At the r2SCAN level, K$_2$Mg$_3$AcF$_{12}$ (R$\bar{3}$m, #166) shows a density of states at the Fermi energy including spin-orbit interaction of 0.63 per eV per atom.
At the r2SCAN+rVV10 level, Rb4Pa3USe8 (R-3m, no. 166) shows a density of states at the Fermi energy including spin-orbit interaction of 0.52 per eV per atom.
According to r2SCAN, Ce2UN4 (Pbam) has a density of states at the Fermi energy including spin-orbit interaction of 0.88 per eV per atom.
According to r2SCAN+rVV10, rock-salt YSb (Fm-3m) has a density of states at the Fermi energy including spin-orbit interaction of 0.11 per eV per atom.
At the r2SCAN level, Ca2Au3In5 (Cmc21) shows a density of states at the Fermi energy including spin-orbit interaction of 0.39 per eV per atom.
At the r2SCAN level, Pd$_{14}$PtCu (Amm2, #38) shows a density of states at the Fermi energy including spin-orbit interaction of 1.26 per eV per atom.
According to r2SCAN, Sr$_2$NiAgSn$_4$ (Amm2, #38) has a density of states at the Fermi energy including spin-orbit interaction of 0.40 per eV per atom.
At the r2SCAN level, YHfZn4 (Pmmm) shows a density of states at the Fermi energy including spin-orbit interaction of 0.63 per eV per atom and an E$_{coh}$ (SOC) of 2.99 eV atom⁻¹.
At the r2SCAN level, BaPdPb2Sn (I4mm) shows a density of states at the Fermi energy including spin-orbit interaction of 0.35 per eV per atom.
According to r2SCAN, Hf$_3$Nb$_2$Ge$_3$ (P6$_3$/mcm, #193) has a density of states at the Fermi energy including spin-orbit interaction of 0.55 per eV per atom.
According to r2SCAN, CoIr$_5$ (Cmmm, #65) has a density of states at the Fermi energy including spin-orbit interaction of 0.84 per eV per atom and an E$_{coh}$ (SOC) of 6.09 eV atom⁻¹.
At the r2SCAN level, YAu$_4$Bi (P6/mmm, #191) shows a density of states at the Fermi energy including spin-orbit interaction of 0.42 per eV per atom.
At the r2SCAN level, TaCu$_5$Zn$_4$ (P4/mmm, #123) shows a density of states at the Fermi energy including spin-orbit interaction of 0.36 per eV per atom and an E$_{coh}$ (SOC) of 3.36 eV atom⁻¹.
According to r2SCAN, CaAuAl (P$\bar{6}$2m, #189) has a density of states at the Fermi energy including spin-orbit interaction of 0.46 per eV per atom.
At the r2SCAN level, Pd$_7$AuAs$_2$ (I4/mmm, #139) shows a density of states at the Fermi energy including spin-orbit interaction of 0.50 per eV per atom.
According to r2SCAN, Ba$_8$RhCuAu$_2$ (P2/m, #10) has a density of states at the Fermi energy including spin-orbit interaction of 0.61 per eV per atom.
At the r2SCAN level, CaPt2Au10 (Fmmm) shows a density of states at the Fermi energy including spin-orbit interaction of 0.25 per eV per atom.
At the r2SCAN level, Zr2Ta3Ir (P63/mmc) shows a density of states at the Fermi energy including spin-orbit interaction of 0.59 per eV per atom and an E$_{coh}$ (SOC) of 7.11 eV atom⁻¹.
At the r2SCAN level, YRh$_2$Sb$_2$ (P4/nmm, #129) shows a density of states at the Fermi energy including spin-orbit interaction of 0.51 per eV per atom.
At the r2SCAN+rVV10 level, Sr$_3$IrSb$_3$ (C2/m, #12) shows a density of states at the Fermi energy including spin-orbit interaction of 0.45 per eV per atom.
According to r2SCAN, Ca3Au8Si3 (C2/m) has a density of states at the Fermi energy including spin-orbit interaction of 0.36 per eV per atom.
At the r2SCAN+rVV10 level, InSn4Te5 (Immm) shows a density of states at the Fermi energy including spin-orbit interaction of 0.26 per eV per atom.
At the r2SCAN+rVV10 level, Na$_2$Ag$_2$HfTe$_4$ (C2/m, #12) shows a density of states at the Fermi energy including spin-orbit interaction of 0.04 per eV per atom.
According to r2SCAN, SrIr2Sn2 (I4/mmm) has a density of states at the Fermi energy including spin-orbit interaction of 0.65 per eV per atom.
At the r2SCAN level, Ti$_3$VIr$_2$ (Pmmm, #47) shows a density of states at the Fermi energy including spin-orbit interaction of 0.63 per eV per atom and an E$_{coh}$ (SOC) of 5.92 eV atom⁻¹.
At the r2SCAN+rVV10 level, La$_4$GeSbTe$_2$ (P2/m, #10) shows a density of states at the Fermi energy including spin-orbit interaction of 0.29 per eV per atom.
At the r2SCAN+rVV10 level, Ba8IrPt3 (R-3m) shows a density of states at the Fermi energy including spin-orbit interaction of 0.47 per eV per atom.
At the r2SCAN level, TiPtZn$_2$ (F$\bar{4}$3m, #216) shows a density of states at the Fermi energy including spin-orbit interaction of 0.36 per eV per atom and an E$_{coh}$ (SOC) of 3.78 eV atom⁻¹.
According to r2SCAN, Hf$_2$MnB$_2$ (P4/mbm, #127) has a density of states at the Fermi energy including spin-orbit interaction of 0.29 per eV per atom and an E$_{coh}$ (SOC) of 6.17 eV atom⁻¹.
At the r2SCAN+rVV10 level, Ag3OsI2Br6 (C2/m, no. 12) shows a density of states at the Fermi energy including spin-orbit interaction of 0.33 per eV per atom.
At the r2SCAN level, Sr$_4$Pt$_2$Ga$_3$ (C2/m, #12) shows a density of states at the Fermi energy including spin-orbit interaction of 0.39 per eV per atom.
According to r2SCAN, MgHfPt$_2$Sb$_2$ (I$\bar{4}$2d, #122) has a density of states at the Fermi energy including spin-orbit interaction of 0.002 per eV per atom.